compound  functional  remark  result
Zr(CH3)F3 adsorbed on the ZrAl3(110) surface, D0₂₃ structure, Al-terminated  r2SCAN+rVV10//rev-vdW-DF2  the same calculation in rev-vdW-DF2 missed its lab check  formation energy relative to Zr(s), CH4(g), HF(g) and H2(g) -6.82 eV
CHCHCHCHCHCHO* on Rh(100)  RPBE//rev-vdW-DF2  the same calculation in rev-vdW-DF2 missed its lab check  energy of formation from CH4(g), H2O(g) and H2(g) 7.26 eV